a-HfO2 (6.7 OH/nm²), surface Hf atom (bonded to 6 O, and to F of the adsorbate; 3.1 Å below the adsorbate-free surface's top heavy atom) beside reacted XeF2 (split into Xe (with no bond to the surface) and 2 × F (on Hf)), adsorbed at an areal density of 0.84/nm² | r2SCAN on r2SCAN+rVV10 geometries (remark: one small patch, and a learned potential made the glass; other products may be lower) | Q_Bader of Hf (ground state): 2.69 e | Bader charge on core-ionised Hf, counting the hole's positive charge: 2.85 e